Formula	Space group	System	Method	D(E) averaged from about 0.2 eV below to about 0.2 eV above EF [states/eV per atom]
(0 0 1)-oriented Pd2GeSi surface	No. 11	6.3 Å film	DFT (PBE)	0.590